r²SCAN run on tetragonal Fe3HfTa2 (space group P4/mmm) finished: ε2 at 3 eV excluding the intraband (Drude) term = 22, ε2 at 5 eV excluding the intraband (Drude) term = 13
r²SCAN run on Pd2Pt8Sb (space group C2/m) finished: ε2 at 3 eV excluding the intraband (Drude) term = 13, ε2 at 5 eV excluding the intraband (Drude) term = 5.5
r²SCAN run on tetragonal Ga2InMg2 (space group P4/mbm) finished: ε2 at 0.5 eV excluding the intraband (Drude) term = 122, ε2 at 0.75 eV excluding the intraband (Drude) term = 72, ε2 at 1 eV excluding the intraband (Drude) term = 85, ε2 at 1.25 eV excluding the intraband (Drude) term = 59, ε2 at 1.5 eV excluding the intraband (Drude) term = 34, ε2 at 2 eV excluding the intraband (Drude) term = 16
r²SCAN run on tetragonal Co3PPa (space group I4mm) finished: ε2 at 0.5 eV excluding the intraband (Drude) term = 49, ε2 at 0.75 eV excluding the intraband (Drude) term = 44, ε2 at 1 eV excluding the intraband (Drude) term = 40, ε2 at 1.25 eV excluding the intraband (Drude) term = 40, ε2 at 1.5 eV excluding the intraband (Drude) term = 31, ε2 at 2 eV excluding the intraband (Drude) term = 33
r²SCAN run on tetragonal BaNb7O9 (space group P4/mmm) finished: ε2 at 0.5 eV excluding the intraband (Drude) term = 8.4, ε2 at 0.75 eV excluding the intraband (Drude) term = 18, ε2 at 1 eV excluding the intraband (Drude) term = 22, ε2 at 1.25 eV excluding the intraband (Drude) term = 20, ε2 at 1.5 eV excluding the intraband (Drude) term = 17, ε2 at 2 eV excluding the intraband (Drude) term = 15
r²SCAN run on rhombohedral Ag6Zn (space group R-3m) finished: ε2 at 3 eV excluding the intraband (Drude) term = 0.40, ε2 at 5 eV excluding the intraband (Drude) term = 3.7
r²SCAN run on orthorhombic Al7Pd5Y (space group Imm2) finished: ε2 at 3 eV excluding the intraband (Drude) term = 13, ε2 at 5 eV excluding the intraband (Drude) term = 7.7
r²SCAN run on trigonal Ga7In2 (space group P-31m) finished: ε2 at 3 eV excluding the intraband (Drude) term = 9.9, ε2 at 5 eV excluding the intraband (Drude) term = 1.6
r²SCAN run on Ba4Nb3O10 (space group I4/mmm) finished: ε2 at 0.5 eV excluding the intraband (Drude) term = 13, ε2 at 0.75 eV excluding the intraband (Drude) term = 25, ε2 at 1 eV excluding the intraband (Drude) term = 4.4, ε2 at 1.25 eV excluding the intraband (Drude) term = 0.41, ε2 at 1.5 eV excluding the intraband (Drude) term = 0.56, ε2 at 2 eV excluding the intraband (Drude) term = 0.20
r²SCAN run on tetragonal In4Mg3Sr (space group P4/mmm) finished: ε2 at 3 eV excluding the intraband (Drude) term = 8.1, ε2 at 5 eV excluding the intraband (Drude) term = 2.5
r²SCAN run on UMnAl2 (space group Cmcm) finished: ε2 at 3 eV excluding the intraband (Drude) term = 17, ε2 at 5 eV excluding the intraband (Drude) term = 9.7
r²SCAN run on BaMg9Ga3 (space group C2/m) finished: ε2 at 3 eV excluding the intraband (Drude) term = 8.0, ε2 at 5 eV excluding the intraband (Drude) term = 2.0
r²SCAN+rVV10 run on rhombohedral N4PtSr8 (space group R-3m) finished: ε2 at 3 eV excluding the intraband (Drude) term = 6.7, ε2 at 5 eV excluding the intraband (Drude) term = 2.8
r²SCAN run on tetragonal LaMgSn2 (space group P4/mmm) finished: ε2 at 3 eV excluding the intraband (Drude) term = 10, ε2 at 5 eV excluding the intraband (Drude) term = 7.0
r²SCAN run on tetragonal CrMnNi2 (space group I-4m2) finished: ε2 at 3 eV excluding the intraband (Drude) term = 23, ε2 at 5 eV excluding the intraband (Drude) term = 8.5
r²SCAN run on orthorhombic FeN3Np2 (space group Immm) finished: ε2 at 3 eV excluding the intraband (Drude) term = 7.4, ε2 at 5 eV excluding the intraband (Drude) term = 8.4
r²SCAN run on AuGa (space group I4/mcm) finished: ε2 at 0.5 eV excluding the intraband (Drude) term = 48, ε2 at 0.75 eV excluding the intraband (Drude) term = 28, ε2 at 1 eV excluding the intraband (Drude) term = 18, ε2 at 1.25 eV excluding the intraband (Drude) term = 17, ε2 at 1.5 eV excluding the intraband (Drude) term = 22, ε2 at 2 eV excluding the intraband (Drude) term = 25
r²SCAN run on monoclinic Cu2In4Y3 (space group C2/m) finished: ε2 at 0.5 eV excluding the intraband (Drude) term = 34, ε2 at 0.75 eV excluding the intraband (Drude) term = 21, ε2 at 1 eV excluding the intraband (Drude) term = 32, ε2 at 1.25 eV excluding the intraband (Drude) term = 31, ε2 at 1.5 eV excluding the intraband (Drude) term = 24, ε2 at 2 eV excluding the intraband (Drude) term = 14
r²SCAN run on tetragonal Ga4PdPt3Y2 (space group P-4m2) finished: ε2 at 0.5 eV excluding the intraband (Drude) term = 69, ε2 at 0.75 eV excluding the intraband (Drude) term = 65, ε2 at 1 eV excluding the intraband (Drude) term = 44, ε2 at 1.25 eV excluding the intraband (Drude) term = 36, ε2 at 1.5 eV excluding the intraband (Drude) term = 21, ε2 at 2 eV excluding the intraband (Drude) term = 11
r²SCAN run on orthorhombic La5N4O (space group Immm) finished: ε2 at 3 eV excluding the intraband (Drude) term = 3.1, ε2 at 5 eV excluding the intraband (Drude) term = 5.6
r²SCAN run on rhombohedral Mn2NRh (space group R-3m) finished: ε2 at 0.5 eV excluding the intraband (Drude) term = 125, ε2 at 0.75 eV excluding the intraband (Drude) term = 65, ε2 at 1 eV excluding the intraband (Drude) term = 42, ε2 at 1.25 eV excluding the intraband (Drude) term = 30, ε2 at 1.5 eV excluding the intraband (Drude) term = 23, ε2 at 2 eV excluding the intraband (Drude) term = 18
r²SCAN run on Ni2PdS4 (space group Fd-3m) finished: ε2 at 0.5 eV excluding the intraband (Drude) term = 50, ε2 at 0.75 eV excluding the intraband (Drude) term = 37, ε2 at 1 eV excluding the intraband (Drude) term = 37, ε2 at 1.25 eV excluding the intraband (Drude) term = 31, ε2 at 1.5 eV excluding the intraband (Drude) term = 28, ε2 at 2 eV excluding the intraband (Drude) term = 18
r²SCAN run on Sc4MgCo3 (space group P4/mmm) finished: ε2 at 3 eV excluding the intraband (Drude) term = 14, ε2 at 5 eV excluding the intraband (Drude) term = 8.6
r²SCAN run on Ta3NbGe2C2 (space group P3m1) finished: ε2 at 0.5 eV excluding the intraband (Drude) term = 32, ε2 at 0.75 eV excluding the intraband (Drude) term = 36, ε2 at 1 eV excluding the intraband (Drude) term = 41, ε2 at 1.25 eV excluding the intraband (Drude) term = 31, ε2 at 1.5 eV excluding the intraband (Drude) term = 29, ε2 at 2 eV excluding the intraband (Drude) term = 19